{"compound": "HgCd2BeTe4", "space_group": "No. 121", "method": "PET-OMat-S (machine-learned potential)", "elastic modulus C44 [GPa]": 23.20, "ω_max(Γ) of the simulation cell [cm-1]": 410.8, "mixing energy relative to BeCd3Te4 and BeHg3Te4 in the I-42m structure [meV atom⁻¹]": 0.616, "Poisson's ratio (Voigt–Reuss–Hill average)": 0.307, "longitudinal acoustic velocity (polycrystalline average) [km s⁻¹]": 3.191, "speed of sound (shear waves, polycrystal) [km s⁻¹]": 1.682}
{"compound": "AgKH2F4", "space_group": "No. 97", "method": "DFT (LDA)", "volume per atom [A^3/atom]": 11}
{"compound": "Ba3SrNb2O9", "space_group": "P-3m1", "system": "-2.4% biaxial strain in the (0001) plane", "method": "DFT-PBEsol", "lowest optical phonon frequency at Γ (imaginary shown as negative) [cm-1]": -92.84, "mean high-frequency relative permittivity": 4.577, "orientationally averaged refractive index in the long-wavelength limit": 2.139, "refractive index difference ne − no": -0.108}
{"compound": "MgZnSe2", "space_group": "I-42d", "method": "DFT-PBEsol", "εs": 9}
{"compound": "Sn8PtHg3", "space_group": "No. 221", "system": "on the lattice of Zn3PtSn8", "method": "DFT-r2SCAN", "lowest optical phonon frequency at Γ (imaginary shown as negative) [cm-1]": 34.48}
{"compound": "Cu2PS4", "space_group": "No. 121", "system": "+2.4% biaxial strain in the (001) plane, other dimensions held", "method": "DFT-r2SCAN", "average nearest-neighbor distance [Å]": 2.133, "shortest S–neighbor distance in the first coordination shell [Å]": 2.065, "largest S–ligand distance in the first coordination shell [Å]": 2.304}
{"compound": "Zn3BeTe4", "space_group": "No. 121", "system": "+2% biaxial strain in the (001) plane, other dimensions held", "method": "DFT-PBEsol", "strain-induced change in total energy [meV atom⁻¹]": 7.373, "half-trace of the in-plane stress tensor (compression negative) [GPa]": 2.150}
{"compound": "In6Hg3Hf2La", "space_group": "No. 12", "method": "AM05", "remark": "doubtful: it includes the strain energy of another functional's geometry", "formation energy per atom [eV/atom]": -0.3}
{"compound": "ordered RbVBr0.5Cl2.5", "space_group": "No. 38", "method": "DFT-PBEsol", "remark": "not the ground state", "formation energy per atom [eV/atom]": -1.5}
{"compound": "GaCd2AgTe4", "space_group": "No. 121", "method": "MS1", "effective mass of electrons [m_0]": 0.06}
{"compound": "Al4P3Sb", "space_group": "I-42m", "method": "PET-OMat-S (machine-learned potential)", "volume per atom [A^3/atom]": 23}
{"compound": "ordered Mg0.5Cd0.25Zn0.25O", "space_group": "No. 121", "method": "r²SCAN+D3(BJ)", "hole effective mass mh* harmonically averaged over directions [m_0]": 0.854}
{"compound": "AlCo", "space_group": "No. 198", "method": "MACE-MPA-0 (machine-learned potential)", "volume per atom [A^3/atom]": 12}
{"compound": "In3AlBa", "space_group": "No. 107", "system": "on the lattice of BaMgIn3", "method": "DFT-PBEsol", "remark": "doubtful", "c-axis Drude plasma frequency [eV]": 2.955}
{"compound": "Pb2CdS3", "space_group": "Immm", "method": "DFT-r2SCAN", "hole effective mass mh* harmonically averaged over directions [m_0]": 0.297}
{"compound": "SrP6", "space_group": "No. 70", "method": "DFT-HSE06", "computed E_gap [eV]": 0.0}
{"compound": "ordered Ba0.5Sr0.5In", "space_group": "No. 123", "method": "DFT-r2SCAN", "formation energy per atom [eV/atom]": -0.5}
{"compound": "Al3RuHf2", "space_group": "No. 166", "method": "DFT-r2SCAN", "computed E_gap [eV]": 0.0}
{"compound": "GaSBr", "space_group": "No. 31", "method": "HISS", "computed smallest valence-to-conduction band gap at the same k-point [eV]": 3.940}
{"compound": "CdScCsCl6", "space_group": "No. 149", "method": "DFT (LDA)", "volume per atom [A^3/atom]": 31}
{"compound": "AuF3", "space_group": "No. 182", "method": "DFT-r2SCAN", "theoretical density [g cm⁻³]": 7.299, "average nearest-neighbor distance [Å]": 2.088, "length of lattice vector a [Å]": 5.090, "unit cell dimension c [Å]": 5.151, "mean bond length between the Au site and its 6 nearest neighbours [Å]": 2.088, "lab value": "AuF3 (P6122): density 6.75 g/cm³ (293 K)"}
{"compound": "ordered Mg0.5Cd0.5Se0.5Te0.5", "space_group": "No. 9", "method": "DFT-PBEsol", "formation energy per atom [eV/atom]": -0.7}
{"compound": "SnRhSr", "space_group": "No. 129", "method": "MS0", "density of states within about 0.4 eV of the Fermi energy [states/eV per atom]": 0.714}
{"compound": "Zn2PdCa2", "space_group": "No. 71", "method": "DFT-r2SCAN", "electrical resistivity at 300 K [micro-ohm cm]": 20}
{"compound": "Mg6SO3Se2", "space_group": "P1", "system": "+1% biaxial strain in the (100) plane", "method": "r²SCAN+rVV10", "computed E_gap [eV]": 2.2}
{"compound": "CsHBrI", "space_group": "Pm", "method": "DD-RSH-CAM", "computed E_gap [eV]": 6.6}
{"compound": "InSrB2O6", "space_group": "No. 148", "method": "OFR2", "density of states within about 0.2 eV of the Fermi energy [states/eV per atom]": 0.571}
{"compound": "In5Cu", "space_group": "No. 123", "method": "DFT-HSE06", "remark": "without LO-TO splitting", "highest phonon wavenumber at q = 0 (without LO–TO splitting) [cm-1]": 120}
{"compound": "SnPt2Ca", "space_group": "No. 123", "method": "DFT-r2SCAN", "density of states within about 0.2 eV of the Fermi energy [states/eV per atom]": 0.406, "mean Fermi velocity ⟨vF⟩ [10⁵ m/s]": 7.556, "free-carrier plasma energy averaged over all directions [eV]": 6.493, "intraband plasma frequency ωp (E ∥ ab) [eV]": 5.827, "c-axis Drude plasma frequency [eV]": 7.652, "orientation-averaged ρλ product [10⁻¹⁶ Ω m²]": 10.88}
{"compound": "CNH6F", "space_group": "No. 160", "method": "TM", "computed E_gap [eV]": 6.0}
{"compound": "ThCr2Si2-type Co2SrSi2", "system": "-0.5% biaxial strain in the (001) plane", "method": "DFT-PBEsol", "volume per atom [A^3/atom]": 16}
{"compound": "Au2SrBa4S7O", "space_group": "No. 8", "system": "+3% biaxial strain in the (100) plane, other dimensions held", "method": "DFT-HSE06", "lowest optical phonon frequency at Γ (imaginary shown as negative) [cm-1]": 39.23}